Simulation summary

r2SCAN+rVV10 run on YRh3Ga2 [P6/mmm, #191] finished: ωp (maximum over directions) = 7.69 eV, largest minus smallest principal plasma frequency = 4.88 eV
r2SCAN+rVV10 run on Rh3InPb2 [P63/mmc] finished: ωp (maximum over directions) = 6.26 eV, largest minus smallest principal plasma frequency = 4.28 eV
r2SCAN+rVV10 run on Rb3In8 [I4/mmm, #139] finished: ωp (maximum over directions) = 4.54 eV, largest minus smallest principal plasma frequency = 2.66 eV
r2SCAN+rVV10 run on Li2RhPt [P-6m2] finished: ωp (maximum over directions) = 8.46 eV, largest minus smallest principal plasma frequency = 7.33 eV
r2SCAN+rVV10 run on Lu2RhCl2 [P-3m1, #164] finished: ωp (maximum over directions) = 3.04 eV, largest minus smallest principal plasma frequency = 2.33 eV
r2SCAN+rVV10 run on LaAl2Ge2 [P-3m1, #164] finished: ωp (maximum over directions) = 5.28 eV, ratio of the second-smallest to the smallest plasma frequency = 2.6
r2SCAN+rVV10 run on LuScSb [P4/nmm, #129] finished: ωp (maximum over directions) = 3.63 eV, ratio of the second-smallest to the smallest plasma frequency = 2.0
r2SCAN+rVV10 run on LuCoC2 [Amm2, #38] finished: ωp (maximum over directions) = 3.29 eV, largest minus smallest principal plasma frequency = 1.20 eV
r2SCAN+rVV10 run on 1T-rhodium ditelluride finished: ωp (maximum over directions) = 5.78 eV, mean plasma frequency ωp,∥ parallel to the layers = 5.78 eV
r2SCAN+rVV10 run on BaSrCu4Ga2 [R-3m] finished: ωp (maximum over directions) = 6.36 eV, largest minus smallest principal plasma frequency = 4.20 eV
r2SCAN+rVV10 run on TiAuCd3 [P4/nmm, #129] finished: ωp (maximum over directions) = 6.24 eV, largest minus smallest principal plasma frequency = 2.71 eV
r2SCAN+rVV10 run on Pr2Pt8B [Amm2, #38] finished: ωp (maximum over directions) = 4.53 eV, largest minus smallest principal plasma frequency = 1.94 eV
r2SCAN+rVV10 run on Y3MgRu2 [P4/mmm, #123] finished: ωp (maximum over directions) = 4.44 eV, largest minus smallest principal plasma frequency = 0.10 eV
r2SCAN+rVV10 run on SrNi2Ge [P63/mmc, #194] finished: ωp (maximum over directions) = 6.38 eV, largest minus smallest principal plasma frequency = 4.80 eV
r2SCAN+rVV10 run on Ca2Cu2Br [P63/mmc, #194] finished: ωp (maximum over directions) = 4.95 eV, largest minus smallest principal plasma frequency = 4.11 eV
r2SCAN+rVV10 run on Ca5Zn3 [I4/mcm, #140] finished: ωp (maximum over directions) = 3.19 eV, largest minus smallest principal plasma frequency = 0.25 eV
r2SCAN+rVV10 run on ZrTaTe6 [P21/m, #11] finished: ωp (maximum over directions) = 6.71 eV, mean plasma frequency ωp,∥ parallel to the layers = 4.98 eV
DFT (PBE) run on YCCl [C2/m, #12] finished: ωp (maximum over directions) = 5.03 eV, square root of the Fermi-surface average of v_F² = 6.70 10⁵ m/s, ρλ product = 26.1 10⁻¹⁶ Ω m², ρ0λ along the optimal transport axis = 14.2 10⁻¹⁶ Ω m², spin polarization P of the electric current (P < 0 for minority spin) = 0.0 %, mean plasma frequency ωp,∥ parallel to the layers = 4.47 eV
r2SCAN+rVV10 run on LuIrSn [P-62m] finished: ωp (maximum over directions) = 5.02 eV, largest minus smallest principal plasma frequency = 1.99 eV
r2SCAN+rVV10 run on SrAu2Ga5 [P4mm] finished: ωp (maximum over directions) = 6.32 eV, largest minus smallest principal plasma frequency = 2.51 eV
r2SCAN+rVV10 run on PdPtSe4 [C2/m, #12] finished: ωp (maximum over directions) = 3.24 eV
r2SCAN+rVV10 run on PdPtAs4 [P21/c] finished: ωp (maximum over directions) = 0.95 eV
r2SCAN+rVV10 run on SrCaCu4Ga2 [R-3m, #166] finished: ωp (maximum over directions) = 6.90 eV, largest minus smallest principal plasma frequency = 4.28 eV
r2SCAN+rVV10 run on RbCu6P2 [P4/mmm, #123] finished: ωp (maximum over directions) = 5.48 eV, largest minus smallest principal plasma frequency = 4.39 eV